{"formula": "Ba2Ni2SnP", "sg": "Cmc21", "xc": "r²SCAN", "total magnetic moment per atom [μB per atom]": 0.00}
{"formula": "Zr2BeGe2SiSe", "sg": "P4/nmm, no. 129", "xc": "r²SCAN", "total magnetic moment per atom [μB per atom]": 0.00}
{"formula": "CuZnBeAlTe4", "sg": "I-4, no. 82", "xc": "r²SCAN", "K0 [GPa]": 55}
{"formula": "Mg4Fe7Cr(SO4)8F8", "sg": "P-1, no. 2", "xc": "r²SCAN+U", "cell volume per atom [Å³/atom]": 12.1}
{"formula": "TiFeRuSi", "sg": "F-43m, no. 216", "xc": "HSE06", "computed direct band gap [eV]": 1.77, "bandgap calculated with spin–orbit coupling (SOC) [eV]": 1.36}
{"formula": "CuAg5", "sg": "Cmmm, no. 65", "case": "(010) slab", "xc": "the study of adsorption in HSE06+D4 (starting from r²SCAN's structures)", "hydrogen adsorption energy E_ads at the HSE06-D4 level [eV]": 0.05, "CO adsorption energy (HSE06+D4) [eV]": -0.25, "ΔΔE_ads(H − CO) with the D4-corrected HSE06 hybrid functional [eV]": 0.30}
{"formula": "CaSc2Se4", "sg": "R-3m, no. 166", "xc": "r²SCAN+rVV10", "total magnetic moment per atom [μB per atom]": 0.00}
{"formula": "InHf4S8", "sg": "R3m", "case": "(0001) surface", "xc": "r²SCAN", "E_surf [J/m^2]": 0.05}
{"formula": "Rb3LiMgCl6", "sg": "R-3c, no. 167", "xc": "r²SCAN+rVV10", "formation enthalpy [eV atom⁻¹]": -2.27}
{"formula": "CoSc5S4", "sg": "I4/m, no. 87", "case": "(001) slab", "xc": "r²SCAN", "r2SCAN molecular adsorption energy of NH3 [eV]": -0.99}
{"formula": "Ni6PtSb", "sg": "Fm-3m, no. 225", "case": "H_i", "xc": "r²SCAN", "change in total cell magnetisation on addition of one hydrogen atom [μ_B]": -2.24, "net magnetic moment reduction caused by one added H atom [μ_B]": 2.24}
{"formula": "Hf2TiW3", "sg": "P63/mmc", "case": "(20-21) surface", "xc": "r²SCAN", "E_surf [J/m^2]": 2.81}
{"formula": "PtIn2O4", "sg": "P21/c, no. 14", "xc": "r²SCAN+rVV10", "density ρ [g cm⁻³]": 9.33, "energy above the convex hull of competing phases [meV/atom]": 142, "energy of cohesion [eV atom⁻¹]": 4.67}
{"formula": "Y4HfN5", "sg": "I4/m, no. 87", "case": "(001) slab", "xc": "r²SCAN", "r2SCAN molecular adsorption energy of H2 [eV]": -0.10}
{"formula": "TiRu4Ga5", "sg": "Cmmm", "case": "(100) surface", "xc": "r²SCAN", "vacuum work function [eV]": 3.50}
{"formula": "Li4CaMo3O12", "sg": "I-42d, no. 122", "xc": "r²SCAN", "total magnetic moment per atom [μB per atom]": 0.00}
{"formula": "KNaBiS2", "sg": "P-1, no. 2", "xc": "HSE06", "computed band gap [eV]": 1.84}
{"formula": "Bi2CuB2O7", "sg": "P-421m, no. 113", "xc": "HSE06+D3", "computed band gap [eV]": 2.74}
{"formula": "UB6O12", "sg": "R-3, no. 148", "xc": "HSE06", "computed band gap [eV]": 4.09}
{"formula": "NiCuH", "sg": "P4/mmm, no. 123", "xc": "r²SCAN", "G-modulus [GPa]": 72, "elastic modulus (E) [GPa]": 191}
{"formula": "ordered Cs0.75Li0.25Si", "sg": "P63mc, no. 186", "xc": "r²SCAN", "cell volume per atom [Å³/atom]": 39.2}
{"formula": "Cs2PbTiO4", "sg": "R-3m, no. 166", "xc": "DD-r²SCANH with spin-orbit coupling", "computed band gap [eV]": 6.04}
{"formula": "NdMoN3", "sg": "R3c, no. 161", "xc": "r²SCAN", "formation enthalpy [eV atom⁻¹]": -1.03}
{"formula": "La2Th", "sg": "Immm, no. 71", "case": "(101) slab", "xc": "r²SCAN+rVV10", "E_surf [J/m^2]": 0.98}
{"formula": "CsPd2Pt4Si4", "sg": "I4/mmm", "case": "(001) surface", "xc": "r²SCAN", "E_surf [J/m^2]": 0.29}
{"formula": "GdIn31O48", "sg": "R-3, no. 148", "xc": "Slack's formula on r²SCAN's elastic constants", "κL (Slack, 300 K) [W m⁻¹ K⁻¹]": 1.4}
{"formula": "Li2Mg10N3F13", "sg": "I4/mmm, no. 139", "xc": "r²SCAN+rVV10", "energy gain upon hole self-trapping [eV]": 1.38, "energy of the self-trapped hole level above the valence band maximum [eV]": 2.81}
{"formula": "Mg3NF3", "sg": "Pm-3m, no. 221", "xc": "r²SCAN", "total magnetic moment per atom [μB per atom]": 0.00}
{"formula": "CaCu2Si2", "sg": "I4/mmm, no. 139", "case": "(103) slab", "xc": "r²SCAN", "E_surf [J/m^2]": 1.19}
{"formula": "Sr3PtHf2O9", "sg": "Cmcm, no. 63", "xc": "r²SCAN", "total magnetic moment per atom [μB per atom]": 0.00}
{"formula": "Ti2Mo6Al", "sg": "P-3m1, no. 164", "xc": "r²SCAN", "cell volume per atom [Å³/atom]": 15.6}
{"formula": "U4N7", "sg": "Fd-3m, no. 227", "xc": "r²SCAN+rVV10", "remark": "with spin-orbit coupling", "energy above the convex hull of competing phases [meV/atom]": 52}